Calculated properties

Compound; Case; Theory; Remark; Result
surface reaction ZrCl₄* + SiI₃* → ZrCl₃* + SiClI₃* on an Si-terminated (021) slab of ZrSi₂ (axes c < a < b); -; harmonic transition-state theory on optB88-vdW//rev-vdW-DF2; "the same calculation in rev-vdW-DF2 missed its lab check on barriers; close to its periodic image, so may depend on the cell's size; only an estimate, as no saddle converged; further bonds break past the saddle"; "log10 of the forward rate constant in s⁻¹ at 200 °C, per site at unit coverages 2.4; log10 of the forward rate constant in s⁻¹ at 300 °C, per site at unit coverages 4.2; log10 of the forward rate constant in s⁻¹ at 400 °C, per site at unit coverages 5.6; base-10 logarithm of the per-site reverse rate constant in s⁻¹ at 300 °C and unit coverages 11.1"
reaction MoI* + H* → Mo* + HI* on Mo/Si-terminated tetragonal MoSi2(110); -; harmonic transition-state theory on r2SCAN+rVV10//rev-vdW-DF2; "the same calculation in rev-vdW-DF2 missed its lab check on barriers; no saddle, and the path may rise further"; "log10 of the forward rate constant in s⁻¹ at 200 °C, per site at unit coverages -7.6; log10 of the forward rate constant in s⁻¹ at 300 °C, per site at unit coverages -3.9; log10 of the forward rate constant in s⁻¹ at 400 °C, per site at unit coverages -1.3; base-10 logarithm of the per-site reverse rate constant in s⁻¹ at 300 °C and unit coverages 13.1"
the reaction CH3C(O)CHC(CH2)O* → CH3CCHC(CH2)O* + O* on Al/Cu-terminated θ-CuAl2(101); -; harmonic transition-state theory on RPBE//rev-vdW-DF2; -; "log10 kf(200 °C) in s⁻¹ 2.5; log10 kf(300 °C) in s⁻¹ 4.2; log10 kf(400 °C) in s⁻¹ 5.5; base-10 logarithm of the per-site reverse rate constant in s⁻¹ at 300 °C and unit coverages -0.4"
the reaction RuCl4* + Al* → RuCl3* + AlCl* on Al/Ru-terminated RuAl(110); -; harmonic transition-state theory on r2SCAN+rVV10//rev-vdW-DF2; "the same calculation in rev-vdW-DF2 missed its lab check on barriers; the slab's lower magnetic state isn't used"; "log10 of the forward rate constant in s⁻¹ at 200 °C, per site at unit coverages 6.9; log10 of the forward rate constant in s⁻¹ at 300 °C, per site at unit coverages 8.1; log10 of the forward rate constant in s⁻¹ at 400 °C, per site at unit coverages 8.9; base-10 logarithm of the per-site reverse rate constant in s⁻¹ at 300 °C and unit coverages 6.2"
bond scission of adsorbed CH₂CH that gives C₂H₂* and H* on iridium (100); -; harmonic transition-state theory on r2SCAN+rVV10//rev-vdW-DF2; the same calculation in rev-vdW-DF2 missed its lab check on barriers; "log10 kf(200 °C) in s⁻¹ 11.0; log10 kf(300 °C) in s⁻¹ 11.4; log10 kf(400 °C) in s⁻¹ 11.7; base-10 logarithm of the per-site reverse rate constant in s⁻¹ at 300 °C and unit coverages 3.8"
reaction Rh(acac)(CO)₂* → Rh(acac)(CO)* + CO* on Rh(211) precovered with 5.6 CH₃ per nm²; 1.78 nm² cell, acac: acetylacetonate; harmonic transition-state theory on optB88-vdW//rev-vdW-DF2; "the same calculation in rev-vdW-DF2 missed its lab check on clean surfaces' barriers; may be too fast, as any rise to the separated fragments isn't counted"; "log10 kf(200 °C) in s⁻¹ 12.6; log10 kf(300 °C) in s⁻¹ 12.7; log10 kf(400 °C) in s⁻¹ 12.8; log10(sr) at 300 °C, with sr the reactive sticking coefficient without blocking by the layer 0.0"
reaction Zr(C2H5)Cp2Cl* → Zr(C2H4)Cp2Cl* + H* on Al-terminated D023-ZrAl3(110); -; harmonic transition-state theory on optB88-vdW//rev-vdW-DF2; the same calculation in rev-vdW-DF2 missed its lab check on barriers; "log10 kf(200 °C) in s⁻¹ 3.1; log10 kf(300 °C) in s⁻¹ 4.7; log10 kf(400 °C) in s⁻¹ 5.8; base-10 logarithm of the per-site reverse rate constant in s⁻¹ at 300 °C and unit coverages 3.7"
AlClI₂* dissociation to AlI₂* + Cl* on the Al/Co termination of CoAl(110), Cl-precovered at 6.6 nm⁻²; 0.91 nm² surface supercell; harmonic transition-state theory on optB88-vdW//rev-vdW-DF2; "the same calculation in rev-vdW-DF2 missed its lab check on clean surfaces' barriers; the layer rearranges into a higher form than its reference, and a lower one may exist; the program warned about an electronic state; no saddle was found on the path; may be too fast, as any rise to the separated fragments isn't counted"; "log10 kf(200 °C) in s⁻¹ 6.4; log10 kf(300 °C) in s⁻¹ 7.7; log10 kf(400 °C) in s⁻¹ 8.6"
decomposition of adsorbed Ru(acac)3 to adsorbed Ru(acac)2 and adsorbed acetylacetonate on the ruthenium (0001) surface precovered with 5.0 oxygen atoms per square nanometer; 1.59 nm² cell, acac: acetylacetonate; harmonic transition-state theory on r2SCAN+rVV10//rev-vdW-DF2; "the same calculation in rev-vdW-DF2 missed its lab check on clean surfaces' barriers; the barrier may be far too high, as the path may not begin at the reactant's lowest pose; DFT didn't follow the whole path; may be too fast, as any rise to the separated fragments isn't counted"; "log10 kf(200 °C) in s⁻¹ -3.2; log10 kf(300 °C) in s⁻¹ -0.4; log10 kf(400 °C) in s⁻¹ 1.5"
scission of surface-bound CHC into surface-bound CH and a carbon adatom on the Al termination of Ni₂Al₃(101̄1); -; harmonic transition-state theory on RPBE//rev-vdW-DF2; -; "log10 kf(200 °C) in s⁻¹ -1.5; log10 kf(300 °C) in s⁻¹ 1.0; log10 kf(400 °C) in s⁻¹ 2.8; base-10 logarithm of the per-site reverse rate constant in s⁻¹ at 300 °C and unit coverages -11.6"
reaction SiH3N(CH3)2* → N(CH3)2* + SiH3* on Si-terminated MnP-type RhSi(011) (axes b < a < c) precovered with 3.8 CH2CHCH2 per nm²; 1.58 nm² surface supercell; harmonic transition-state theory on r2SCAN+rVV10//rev-vdW-DF2; "the same calculation in rev-vdW-DF2 missed its lab check on clean surfaces' barriers; the layer rearranges into a higher form than its reference, and a lower one may exist; an adsorbed state may be short-lived; it may split as it lands; the layer has a lower arrangement that the search missed; only an estimate, as no saddle converged; may be too fast, as any rise to the separated fragments isn't counted"; "log10 kf(200 °C) in s⁻¹ 11.9; log10 kf(300 °C) in s⁻¹ 12.1; log10 kf(400 °C) in s⁻¹ 12.2"
dissociation of adsorbed SiH₃Cl into adsorbed SiH₃ and adsorbed Cl on the Si-terminated (011) surface of IrSi (b < a < c setting) precovered with 19.1 Ir per nm²; 1.57 nm² surface supercell; harmonic transition-state theory on rev-vdW-DF2; "this method missed its lab check on clean surfaces' barriers; it may split as it lands; the path may rise further; only an estimate, as no saddle converged; may be too fast, as any rise to the separated fragments isn't counted; a reactant or product has no intact minimum; further bonds break past the saddle"; "log10 kf(200 °C) in s⁻¹ 10.0; log10 kf(300 °C) in s⁻¹ 10.3; log10 kf(400 °C) in s⁻¹ 10.5"
reaction Pt(CH3)2(CO)2* → Pt(CH3)(CO)2* + CH3* on Si-terminated PtSi(011) (axes b < a < c) precovered with 5.7 I per nm²; 1.58 nm² surface supercell; harmonic transition-state theory on r2SCAN+rVV10//rev-vdW-DF2; "the same calculation in rev-vdW-DF2 missed its lab check on clean surfaces' barriers; the surface itself rearranges; the layer rearranges into a higher form than its reference, and a lower one may exist; may be too fast, as any rise to the separated fragments isn't counted"; "log10 kf(200 °C) in s⁻¹ -7.5; log10 kf(300 °C) in s⁻¹ -4.2; log10 kf(400 °C) in s⁻¹ -1.9; log10(sr) at 300 °C, with sr the reactive sticking coefficient without blocking by the layer -17.1"
reaction Cu(hfac)2* + H* → Cu(hfac)* + Hhfac* on Al/Cu-terminated η2-CuAl(001) (axes b < c < a); Hhfac: hexafluoroacetylacetone (enol), hfac: hexafluoroacetylacetonate; harmonic transition-state theory on RPBE//rev-vdW-DF2; -; "log10 of the forward rate constant in s⁻¹ at 200 °C, per site at unit coverages -1.7; log10 of the forward rate constant in s⁻¹ at 300 °C, per site at unit coverages 1.0; log10 of the forward rate constant in s⁻¹ at 400 °C, per site at unit coverages 2.9; base-10 logarithm of the per-site reverse rate constant in s⁻¹ at 300 °C and unit coverages -5.0"
reaction Ti(N(CH3)2)3(Cp)* → Ti(N(CH3)2)2(Cp)* + N(CH3)2* on Si-terminated C54-TiSi2(111) precovered with 7.7 CH3 per nm²; 1.82 nm² surface supercell; harmonic transition-state theory on r2SCAN+rVV10//rev-vdW-DF2; "the same calculation in rev-vdW-DF2 missed its lab check on clean surfaces' barriers; the surface itself rearranges; an adsorbed state may be short-lived; the barrier may be too high, as the path starts above the reactants' lowest state; the layer rearranges into a higher form than its reference, and a lower one may exist; may be too fast, as any rise to the separated fragments isn't counted"; "log10 kf(200 °C) in s⁻¹ -10.6; log10 kf(300 °C) in s⁻¹ -6.7; log10 kf(400 °C) in s⁻¹ -4.0"
loss of an H atom from surface-bound Mo((CH₃)₃CN)2(N(CH₃)₂)2, leaving Mo((CH₃)₃CN)2(CH₃NCH₂)(N(CH₃)₂)* and H* on Mo(321) with a 5.4 Si/nm² precoverage; 1.67 nm² surface supercell; harmonic transition-state theory on optB88-vdW//rev-vdW-DF2; "the same calculation in rev-vdW-DF2 missed its lab check on clean surfaces' barriers; may be too fast, as any rise to the separated fragments isn't counted"; "log10 kf(200 °C) in s⁻¹ 8.6; log10 kf(300 °C) in s⁻¹ 9.5; log10 kf(400 °C) in s⁻¹ 10.2; log10 of the reactive uptake coefficient per gas-surface collision at T = 300 °C 0.0"
the reaction RuCl2* → RuCl* + Cl* on Ru/Si-terminated CsCl-type RuSi(110) precovered with 14.4 Si per nm²; 0.97 nm² cell; harmonic transition-state theory on r2SCAN+rVV10//rev-vdW-DF2; "the same calculation in rev-vdW-DF2 missed its lab check on clean surfaces' barriers; the surface itself rearranges; an adsorbed state may be short-lived; the saddle has no imaginary mode on a rigid slab; a lower path, on which other bonds change too, may exist"; "log10 kf(200 °C) in s⁻¹ 6.3; log10 kf(300 °C) in s⁻¹ 7.4; log10 kf(400 °C) in s⁻¹ 8.1"
reaction Al(dmap)Cl* → AlCl* + dmap* on Al-terminated NiAl(100); dmap: 1-dimethylamino-2-propoxide; harmonic transition-state theory on RPBE//rev-vdW-DF2; DFT didn't follow the whole path; "log10 kf(200 °C) in s⁻¹ 6.2; log10 kf(300 °C) in s⁻¹ 7.4; log10 kf(400 °C) in s⁻¹ 8.2; base-10 logarithm of the per-site reverse rate constant in s⁻¹ at 300 °C and unit coverages 3.8"
the reaction Si2H6* → SiH3SiH2* + H* on Si-terminated CoSi2(111) precovered with 2.7 Me-amd per nm²; 1.49 nm² cell, Me-amd: N,N'-dimethylacetamidinate; harmonic transition-state theory on rev-vdW-DF2; "this method missed its lab check on clean surfaces' barriers; the layer has a lower arrangement that the search missed"; "log10 kf(200 °C) in s⁻¹ 3.6; log10 kf(300 °C) in s⁻¹ 5.0; log10 kf(400 °C) in s⁻¹ 6.0; log10(sr) at 300 °C, with sr the reactive sticking coefficient without blocking by the layer -4.7"
bond scission of adsorbed C₂H₆ that gives C₂H₅* and H* on tungsten (110); -; harmonic transition-state theory on optB88-vdW//rev-vdW-DF2; the same calculation in rev-vdW-DF2 missed its lab check on barriers; "log10 kf(200 °C) in s⁻¹ 5.5; log10 kf(300 °C) in s⁻¹ 6.5; log10 kf(400 °C) in s⁻¹ 7.3; base-10 logarithm of the per-site reverse rate constant in s⁻¹ at 300 °C and unit coverages 2.5; log10 of the reactive uptake coefficient per gas-surface collision at T = 300 °C -5.2"
the reaction HCO* → CH* + O* on Sc/Si-terminated ScSi(010) (axes c < a < b); -; harmonic transition-state theory on RPBE//rev-vdW-DF2; -; "log10 kf(200 °C) in s⁻¹ 5.7; log10 kf(300 °C) in s⁻¹ 7.1; log10 kf(400 °C) in s⁻¹ 8.0; base-10 logarithm of the per-site reverse rate constant in s⁻¹ at 300 °C and unit coverages -2.5"
the reaction SiHCl3* → SiHCl2* + Cl* on Si-terminated TaSi2(10-12) precovered with 6.5 I per nm²; 1.53 nm² cell; harmonic transition-state theory on rev-vdW-DF2; "this method missed its lab check on clean surfaces' barriers; the surface itself rearranges; an adsorbed state may be short-lived; the layer rearranges into a higher form than its reference, and a lower one may exist; the search may have missed a lower arrangement of the layer"; "log10 kf(200 °C) in s⁻¹ -17.7; log10 kf(300 °C) in s⁻¹ -12.6; log10 kf(400 °C) in s⁻¹ -9.0"
reaction CoCp(CO)2* → Co(cyclo[CCHCHCHCH])(CO)2* + H* on Co/Si-terminated CoSi(100) precovered with 5.1 CH3 per nm²; 1.56 nm² surface supercell; harmonic transition-state theory on RPBE//rev-vdW-DF2; "may be too fast, as any rise to the separated fragments isn't counted; the reactant is unbound in this method, so this means little"; "log10 kf(200 °C) in s⁻¹ 9.4; log10 kf(300 °C) in s⁻¹ 10.0; log10 kf(400 °C) in s⁻¹ 10.4"
H₂O* dissociation to OH* + H* on the HfN(100) surface exposing both Hf and N; -; harmonic transition-state theory on r2SCAN+rVV10//rev-vdW-DF2; the same calculation in rev-vdW-DF2 missed its lab check on barriers; "log10 kf(200 °C) in s⁻¹ 9.5; log10 kf(300 °C) in s⁻¹ 9.9; log10 kf(400 °C) in s⁻¹ 10.2; base-10 logarithm of the per-site reverse rate constant in s⁻¹ at 300 °C and unit coverages -6.0; log10 of the reactive uptake coefficient per gas-surface collision at T = 300 °C 0.0"